{"formula": "cubic Nb", "sg": "Im-3m, #229", "case": "Li hopping between interstitial positions", "xc": "r2SCAN", "remark": "this method missed its lab check", "energy of the highest saddle above the substitutional guest [eV]": 1.95}